Computed values

| crystal | functional | remark | result |
|---|---|---|---|
| GeO2, doped with 10^18.3 cm⁻³ Al, grown at 1000 °C with anion share 0.9 and 10^−0.5 bar of hydrogen, annealed at 800 °C | r2SCAN | hydrogen from H2 or its compound with the anion, whichever gives it the lower chemical potential | Fermi level E_F at T = 300 K 0.105 eV; acceptor ionization energy E_A 0.112 eV; log₁₀ of the solubility C_sol in cm⁻³ 20.22; supersaturation (μ − μ_sat) -0.989 eV |
| ZnO, doped with 10^15.3 cm⁻³ Li, grown at 1200 °C with anion share 0.85 and 10^0 bar of hydrogen, annealed at 950 °C | HSE (33% exact exchange) defect energies in mass-action equations | hydrogen from H2 or its compound with the anion, whichever gives it the lower chemical potential | Fermi level E_F at T = 300 K 0.456 eV; log₁₀ of the solubility C_sol in cm⁻³ 20.54; supersaturation (μ − μ_sat) -1.56 eV |